Ba1 Ga4 Te5 (space group C2/m) | r2SCAN+rVV10 | ρ: 4.97 g/cm^3 | formation energy with respect to competing phases: 55 meV per atom | cohesive energy: 3.39 eV per atom
rock-salt LaBi | GGA-PBE | ρ: 7.82 g/cm^3 | formation energy with respect to competing phases: -199 meV per atom | cohesive energy: 4.45 eV per atom | DOS at the Fermi level: 0.126 per eV per atom